Simulation summary

At the HSE06 hybrid DFT level, the Ag₂GeSiS₄ (010) surface (Pmn2₁) (12.8 Å slab) shows a calculated minimum vertical band gap of 3.034 eV.

Experimentally, bulk Ga2O3 (β, C2/m) has a smallest direct gap of 4.9 eV (ARPES). According to HISS, the Rh2O3(II)-type gallium oxide (100) surface (7.4 Å slab) has a calculated minimum vertical band gap of 5.158 eV.